Calculated properties

crystal & space group & system & theory & remark & result \\
\hline
zinc-blende Si₀.₅Ge₀.₅ & - & complex of an O interstitial and a H interstitial, an ordered alloy, charge 0, spin 1/2, about Cs symmetry, nucleus: Si with 4 Ge at 2.38 to 2.40 Å, 2.38 Å from the atom with the most spin & PBEsol on HSE06 geometries & this charge is never the stable one & net spin on the atom (in its Voronoi cell) 0.046 electrons \\
α-quartz silica & P3₂21, #154 & complex of Si-site B and Si-site As, charge +1, spin 1/2, about C1 symmetry, nucleus: Si with 4 O at 1.60 to 1.65 Å, 3.32 Å from the atom with the most spin & DD-PBE0 on HSE06 geometries & HSE06, which gave the structure, may spread the hole too far & net spin on the atom (in its Voronoi cell) -0.002 electrons \\
4H-silicon carbide & - & complex of C-site F and C-site B, 4H polytype, charge +1, spin 1/2, on the quasi-cubic site of C and the quasi-cubic site of C, about C1 symmetry, nucleus: Si with 4 C at 1.87 to 1.89 Å, 2.91 Å from the atom with the most spin & PBEsol on HSE06 geometries & this charge is never the stable one & net spin on the atom (in its Voronoi cell) 0.019 electrons \\
diamond cubic Si & Fd-3m & B on Si's site next to a vacancy of Si, charge 0, spin 1/2, about Cs symmetry, nucleus: Si with 4 Si at 2.36 Å, 3.81 Å from the atom with the most spin & DD-PBE0 on HSE06 geometries & - & net spin on the atom (in its Voronoi cell) 0.035 electrons \\
monoclinic HfO2 & P21/c & Sc on Hf's site, charge 0, spin 1/2, about C1 symmetry, nucleus: Hf with 7 O at 2.04 to 2.23 Å, 2.23 Å from the atom with the most spin & HSE06 hybrid DFT & a lower, rearranged state exists & net spin on the atom (in its Voronoi cell) -0.012 electrons; net p spin on the atom (in its PAW sphere) -0.001 electrons; net d spin on the atom (in its PAW sphere) -0.011 electrons \\
anatase titanium dioxide & I4₁/amd, #141 & Ti-site Fe, charge 0, spin 2, about D2d symmetry, nucleus: Ti with 6 O at 1.89 to 2.01 Å, 3.78 Å from the atom with the most spin, mean of 4 alike & PBEsol on HSE06 geometries & - & net spin on the atom (in its Voronoi cell) 0.026 electrons \\
IGZO & P2/m, #10 & complex of a native O interstitial and In-site Hf, Ga and Zn ordered in rows, charge +2, spin 1/2, on the In site with 6 O at a mean 2.19 Å, about Cs symmetry, nucleus: O with 1 Zn at 2.03 Å, 1 Hf at 2.17 Å and 2 In at 2.17 to 2.19 Å, 2.67 Å from the atom with the most spin, mean of 2 alike & r2SCAN on HSE06 geometries & - & net spin on the atom (in its Voronoi cell) 0.023 electrons \\
gallium arsenide & - & H interstitial, charge 0, spin 1/2, about C3v symmetry, nucleus: Ga with 4 As at 2.44 to 2.46 Å, 5.86 Å from the atom with the most spin, mean of 3 alike & HSE06 hybrid DFT & this charge is never the stable one & net spin on the atom (in its Voronoi cell) 0.013 electrons; net s spin on the atom (in its PAW sphere) 0.006 electrons; net p spin on the atom (in its PAW sphere) 0.007 electrons \\
β-silicon nitride & P6₃/m, #176 & O interstitial, charge -1, spin 1/2, about Cs symmetry, nucleus: Si with 4 N at 1.72 to 1.74 Å, 2.82 Å from the atom with the most spin, mean of 2 alike & PBEsol on HSE06 geometries & this charge is never the stable one & net spin on the atom (in its Voronoi cell) 0.001 electrons \\